Calculated properties

diamond cubic elemental silicon, Au$_\text{Si}$–F$_\text{i}$ center, charge -1, spin 1/2, about Cs symmetry, nucleus: Si with 4 Si at 2.34 to 2.37 Å, 5.93 Å from the atom with the most spin, mean of 2 alike / DFT-HSE06 (remark: sensitive to the k-mesh; the isotropic part lacks core polarization) / isotropic ²⁹Si hyperfine coupling a -27.4 MHz / axial ²⁹Si hyperfine coupling b (A∥ = a + 2b) -3.16 MHz
In$_2$O$_3$ in the amorphous phase, In atom (bonded to 6 O; 2.74 Å from the defect) at interstitial H (charge -1; as a hydroxyl; nearest metals In at 2.3 Å, In at 2.6 Å, In at 2.7 Å, In at 2.8 Å and In at 3.0 Å) / HSE06 on r2SCAN geometries (remark: such values missed their lab check, which had only other elements; a learned potential made the glass; it may ionize in a larger cell; metals trap two of the electrons, and in HSE06 such forms are almost never as stable as charge +1; includes a lasting rearrangement of the glass) / quadrupole coupling C_Q of ¹¹⁵In 339 MHz
anatase (titania), V$_\text{Ti}$, charge -1, spin 1/2, about Cs symmetry, nucleus: O with 1 O at 1.31 Å and 1 Ti at 2.04 Å, part of the defect and with the most spin / DD-PBE0 on HSE06 geometries (remark: this charge is never the stable one; the state is in doubt; the sign means little, as η is near 1) / quadrupole coupling eQVzz/h of ¹⁷O 13.1 MHz
hydrogen at the coincidence-lattice interface of iridium (111) with the nitrogen-terminated (111) face of TiN, 1.02 nm² of interface per solute atom, surface cell ratio 16:13, relative rotation 13.9°, residual TiN strain 0.8% / 0.8% / DFT-r2SCAN (remark: this method missed its lab check; an idealized interface, with no sites tried inside the TiN) / Rice-Wang change in the work of separation per solute atom (negative if embrittling) (solute on the Ir fracture surface) -0.70 eV / change in the work of separation per area (solute on the Ir fracture surface) -0.11 J/m²
solid molybdenum formation via MoF$_5$(g) + 5/2 H$_2$O(g) → Mo(s) + 5/4 O$_2$(g) + 5 HF(g) / optB88-vdW//rev-vdW-DF2 (remark: this method missed its lab check, putting depositions too far uphill) / electronic reaction energy 6.99 eV / reaction free energy with each gas at 1 bar (200 °C) 5.27 eV / reaction free energy with each gas at 1 bar (300 °C) 4.94 eV / reaction free energy with each gas at 1 bar (400 °C) 4.61 eV
ligand substitution [In(H$_2$O)$_6$]³⁺ + C$_7$H$_4$O$_3$²⁻ → [In(C$_7$H$_5$O$_3$)(OH)(H$_2$O)$_4$]⁺ + H$_2$O in water, ligand, in any protonation state: salicylate / ωB97M-V/C-PCM//B3LYP-D4 with no outer waters (remark: the same calculation in ωB97M-V/SMD missed its lab check) / log10 of the binding constant at 25 °C 47.4
InGaZnO$_4$ (indium gallium zinc oxide) (#10), H$_\text{i}$, Ga and Zn ordered in rows, charge +1, C1 but nearly Cs symmetry, local vibrational mode: the 2nd highest of 3, a bend or wag of H across its bond to O / HSE06 at r2SCAN's lattice / harmonic wavenumber 876 cm-1
6-cation-layer α-Al$_2$O$_3$(11$\bar{2}$0) slab (corundum, R$\bar{3}$c) in vacuum, 4.8 × 4.8 × 13.0 Å cell setting, bare surfaces, lateral lattice parameters relaxed, areas from the unrelaxed slab / one-shot HSE06 on r2SCAN+rVV10 orbitals and geometries (remark: not checked against measurements; the k-mesh can miss a band edge) / electron affinity (from the bulk band edge, mean of both faces) 1.52 eV
As dangling bond (backed by one Al, one Ga and one In) with added Cl near the interface of Al2O3 on As-terminated In0.5Ga0.5As(001), in In$_{0.5}$Ga$_{0.5}$As, 0.8 Å from the lower As-terminated In$_{0.5}$Ga$_{0.5}$As(001)/Al$_2$O$_3$ interface (no. 2) / HISS (remark: one site in one model; the carrier is trapped on other atoms nearby; the site was built around H, so may be tight; a lower structure may be missing; a nearby site is lower; a lower state of another sort isn't counted; not checked against measurements) / binding energy (positive if bound) relative to a free Cl atom (charge 0 before and after) 2.28 eV
gaseous Mg(NHMe)2, name: bis(methylamido)magnesium / binary-encounter-Bethe (BEB) theory on Hartree-Fock orbitals with an ωB97M-V threshold (remark: not checked against measurements) / total electron-impact ionization cross section at 50 eV 13.6 Å² / total electron-impact ionization cross section at 70 eV 14.1 Å² / total electron-impact ionization cross section at 100 eV 13.6 Å² / total electron-impact ionization cross section at 200 eV 10.6 Å² / total electron-impact ionization cross section at 500 eV 6.13 Å² / total electron-impact ionization cross section at 1000 eV 3.69 Å²
a-InGaZnO (In:Ga:Zn = 2:1:3), O atom (bonded to 2 In, 1 Ga and 1 Zn; 2.85 Å from the defect) at interstitial H (charge -1; as a hydroxyl; nearest metals Zn at 2.5 Å, Zn at 2.5 Å, Zn at 2.6 Å, In at 2.7 Å and In at 2.7 Å) / DFT-r2SCAN (remark: such values missed their lab check; a learned potential made the glass; metals trap two of the electrons, and in HSE06 such forms are almost never as stable as charge +1; includes a lasting rearrangement of the glass) / quadrupole coupling C_Q of ¹⁷O -1.57 MHz / field-gradient asymmetry η 0.17
α-germanium, N$_\text{i}$ / DFT-HSE06 (remark: a further charge may be stable; a lower state may be missing; this method missed its lab check) / highest stable charge 0.00 e / lowest stable charge -1 e
B–O bond scission of BO* to B* + O* over Rh(211) / RPBE//rev-vdW-DF2 / activation barrier from the adsorbed reactant 1.71 eV
wurtzite GaN with Ca on 25% of the cation sites and Ta on 12.5% of the cation sites, stress-free, one quasi-random Ga30Ca12Ta6N48 cell, uniform polarization reversal through the layered hexagonal structure / HSE06 on r2SCAN+rVV10 geometries (remark: not checked against measurements) / switching barrier 232.9 meV per formula unit
the reaction Ti(NH3)Br2* → Ti(NH3)Br* + Br* on N/Ti-terminated TiN(100) / optB88-vdW//rev-vdW-DF2 (remark: the same calculation in rev-vdW-DF2 missed its lab check; the top lies below the separated reactants or products) / activation barrier from the adsorbed reactant 0.84 eV
amorphous In-Ga-Zn oxide (In:Ga:Zn = 3:1:2), O atom (bonded to 2 In and 2 Zn at 1.98 to 2.17 Å), defect-free, quenched sample 3 / LAK on r2SCAN geometries (remark: such values missed their lab check; a learned potential made the glass) / quadrupole coupling C_Q of ¹⁷O -2.69 MHz
W(110)/a-HfO$_2$/W(110) stack with 6.2 extra O atoms per nm², model's only W atom bonded to eight W and one O in the electrode in a stack / PBEsol on r2SCAN geometries (remark: atoms' shifts narrowly missed their lab check; one small model of the interface; the stack has a lower, rebuilt form) / initial-state W 4f binding-energy shift (relative to the mean line inside the electrode) 0.08 eV
Ir adatom on freestanding perfect graphene, biaxially stretched by 2%, initial adsorption site, periodic layer of 72 atoms per supercell / r2SCAN+rVV10 / work function (on the atom's side) 4.27 eV
gas-phase reaction [ZnCl2]2 → 2 ZnCl2 / a collision-limit estimate on ωB97M(2)//PBE0-D3(BJ) (remark: not checked against measurements) / log10 of an upper bound on the high-pressure rate constant in s⁻¹ (200 °C) 7.1 / log10 of an upper bound on the high-pressure rate constant in s⁻¹ (300 °C) 8.7 / log10 of an upper bound on the high-pressure rate constant in s⁻¹ (400 °C) 9.9
a-InGaZnO (In:Ga:Zn = 2:2:1), O atom (neighbours Zn at 1.89 Å (which has 4 O), In at 2.05 Å (5 O), In at 2.07 Å (6 O)), non-defective cell, melt-quench realization 2, spectrum broadened by 1 eV, photon energies calibrated using the experimental ZnO peak / r2SCAN with a full core hole (remark: such values missed their lab check; a learned potential made the glass) / onset of the O K-edge absorption (where the cross-section reaches 0.25 Mb) 531.13 eV / centroid of the O K-edge absorption (over 528 to 548 eV) 538.57 eV / peak energy of the O K-edge absorption (1st of 5 peaks) 532.4 eV / peak energy of the O K-edge absorption (2nd of 5 peaks) 534.9 eV / peak energy of the O K-edge absorption (3rd of 5 peaks) 536.9 eV / peak energy of the O K-edge absorption (4th of 5 peaks) 538.3 eV
CaZn$_2$Ge$_2$ (#139), relaxed using the r2SCAN functional / HSE06 + Boltzmann transport with a constant mean free path (remark: not checked against measurements) / transverse orbital magnetoresistance Δρ/ρ (averaged over three axes, with field times mean free path at 100 T nm) 2.9 % / transverse orbital magnetoresistance Δρ/ρ (averaged over three axes, with field times mean free path at 1000 T nm) 75 % / longitudinal orbital magnetoresistance Δρ/ρ (averaged over three axes, with field times mean free path at 100 T nm) 1.4 % / longitudinal orbital magnetoresistance Δρ/ρ (averaged over three axes, with field times mean free path at 1000 T nm) 18 %
initially bare (100)-oriented MgO after a surface uptake of 2.8 × 10¹⁴ HBr/cm², 1.41 nm^2 surface supercell / rev-vdW-DF2//r2SCAN+rVV10 (remark: a rebuilt layer, which a real surface needn't reach) / shift of the vacuum level from the unmodified surface (against the potential deep in the slab) 1.80 eV
a-In-Ga-O (cation ratio In:Ga = 1:5), O atom (bonded to 3 Ga; 2.87 Å from the defect) at an O vacancy (charge 0; the missing O was bonded to 4 Ga; nearest metals Ga at 1.3 Å, Ga at 1.6 Å, Ga at 2.3 Å, Ga at 2.3 Å and Ga at 3.4 Å) / HSE06 on r2SCAN geometries (remark: such values missed their lab check; a learned potential made the glass) / quadrupole coupling C_Q of ¹⁷O 5.07 MHz
a perfect crystal of fcc Cu, pulled normal to (210) at 0 K with the lateral lattice held and no shear, in its smallest cell, which allows no slip / DFT-r2SCAN / mean lateral stress (at the highest normal stress, tension positive) 17.2 GPa
zincblende Si$_{0.5}$Ge$_{0.5}$, Pt$_\text{Si}$, ordered phase of the alloy, minimum-energy defect configuration at each q / DFT-HSE06 (remark: the same atoms are lower as another defect; the spin is unsure; not checked against measurements) / lowest principal value of the elastic dipole (positive if it expands the crystal) (charge 0) -4.1 eV / middle principal value of the elastic dipole (positive if it expands the crystal) (charge 0) -4.1 eV / highest principal value of the elastic dipole (positive if it expands the crystal) (charge 0) 9.2 eV
amorphous In-Zn oxide (In:Zn = 5:1), In atom (bonded to 5 O at 2.05 to 2.18 Å), defect-free, quenched sample 2 / DFT-r2SCAN (remark: such values missed their lab check, which had only other elements; a learned potential made the glass) / quadrupole coupling C_Q of ¹¹⁵In 191 MHz / field-gradient asymmetry η 0.83
the gas-phase ion-pair formation e⁻ + Si(iPr)Cl2 → Si(iPr)Cl⁺ + Cl⁻ + e⁻ / ωB97M-V//ωB97X-D3(BJ) (remark: not checked against measurements) / thermochemical threshold energy at 0 K 7.90 eV
Y-substituted wurtzite AlN (8.33% cation-site substitution), zero external stress, random alloy modelled by one Al$_{44}$Y$_4$N$_{48}$ SQS, no domain walls / r2SCAN+rVV10 (remark: not checked against measurements) / elastic constant C11 358 GPa / elastic constant C12 142 GPa / elastic constant C13 116 GPa / elastic constant C33 329 GPa / elastic constant C44 109 GPa
O(2×2)/Ru(0001) surface with hcp-site O at 1/4 ML coverage, C atom (bonded to 3 H and C) of intact adsorbed RuCpEt(CO)2, at a coverage of 0.99/nm² / RPBE ΔSCF on r2SCAN+rVV10 geometries (remark: not checked against measurements; at best metastable, as a reacted form is lower; the hole is probably overscreened in this small cell) / core-level C 1s binding-energy shift (relative to C bonded to 3 H and C in gaseous RuCpEt(CO)2, after adding the adsorbate-free surface's work function) -0.35 eV
Si-H oxidation step for SiGe in aqueous PAA (peracetic acid) modeled with the Si(GeH$_3$)$_3$-H cluster, 3 additional explicit water molecules, 1 M etchant, single-step oxidation / B3LYP-D4/C-PCM (remark: this method missed its lab check; B3LYP-D4 and ωB97M-V disagree, so the saddle may be misplaced) / Gibbs energy rise at 25 °C (between the two points that set ωB97M-V's barrier) 99.2 kJ/mol
gas-phase reaction Cu(allyl)2 → Cu(allyl) + allyl / ωB97M(2)//PBE0-D3(BJ) (remark: not checked against measurements) / bond dissociation enthalpy at 298 K 169.5 kJ/mol
GaAs (space group F-43m) doped with 6.9×10²⁰ cm⁻³ Ge occupying 3.12% of the As sublattice, neutral dopants on a regular lattice, r2SCAN cell of the dopant-free crystal, SOC off / LAK on r2SCAN geometries (remark: not checked against measurements) / Fermi level below the valence band edge (undoped host with as many holes in rigid bands) 0.222 eV / density of states at the Fermi level (undoped host with as many holes in rigid bands) 4.9e+21 per eV per cm³